Calculated properties

We ran HSE06 ΔSCF on r²SCAN geometries on a Zn atom (with a share of the trapped electrons; neighbours O at 1.97, 1.98 and 1.99 Å; nearest metal In at 2.58 Å; 1.99 Å from the defect) at an O vacancy (charge 0; the missing O was bonded to 1 In, 1 Ga and 1 Zn; nearest metals In at 1.7 Å, Zn at 2.0 Å, Ga at 2.1 Å, Zn at 2.8 Å and Ga at 3.1 Å) in amorphous InGaZnO4 (cooled at 3 K/ps) (remark: not checked against measurements; a learned potential made the glass; it may ionize in a larger cell) and found that its XPS chemical shift ΔEb of the Zn 2p level relative to its mean in the defect-free film is -0.41 eV.
We ran r²SCAN ΔSCF on the nearest metal to an H on metal at an O vacancy holding one H (charge +1) in amorphous In-Ga-Zn oxide (In:Ga:Zn = 2:1:2) (remark: not checked against measurements; a learned potential made the glass; without the cell's charged background, about 0.2 eV higher per unit of positive charge; some sites include a lasting rearrangement of the glass) and found that its Zn 2p BE shift vs. the defect-free film's Zn mean (average of 4 Zn sites) is 0.45 eV, its lower end of the range of Zn 2p binding-energy shifts ΔEb at 4 Zn sites (zero at the Zn mean of the film without defects) is 0.07 eV and its Zn 2p core-level shift (CLS) from the mean Zn 2p BE of the defect-free film, maximum across the 4 sites that are Zn is 0.68 eV.
When a Zn atom (with a share of the trapped electrons; neighbours O at 1.97, 2.05 and 2.07 Å; nearest metal Zn at 2.50 Å; 1.58 Å from the defect) at an O vacancy holding one H (charge -1; as H on metal; the missing O was bonded to 4 Zn; nearest metals Zn at 1.1 Å, Zn at 1.6 Å, Zn at 2.2 Å, Zn at 3.2 Å and Zn at 3.3 Å) in amorphous In-Ga-Zn oxide (In:Ga:Zn = 1:1:4) is calculated with LAK ΔSCF on r²SCAN geometries (remark: not checked against measurements; a learned potential made the glass; metals trap two of the electrons, and in HSE06 such forms are almost never as stable as charge +1; includes a lasting rearrangement of the glass; without the cell's charged background, about 0.2 eV higher per unit of positive charge), the XPS chemical shift ΔEb of the Zn 2p level relative to its mean in the defect-free film is 0.04 eV.
We ran LAK ΔSCF on r²SCAN geometries on a Zn atom (neighbours O at 1.92, 1.96 and 2.00 Å; H at 1.69 Å; nearest metal Zn at 3.01 Å; 1.69 Å from the defect) at interstitial H (charge -1; as H on metal; nearest metals Zn at 1.7 Å, Zn at 1.8 Å, In at 2.2 Å, Zn at 3.3 Å and Zn at 3.3 Å) in amorphous In-Zn-O with In:Zn = 1:1 (remark: not checked against measurements; a learned potential made the glass; usually not the lowest form at this charge; includes a lasting rearrangement of the glass; without the cell's charged background, about 0.2 eV higher per unit of positive charge) and found that its XPS chemical shift ΔEb of the Zn 2p level relative to its mean in the defect-free film is 0.09 eV.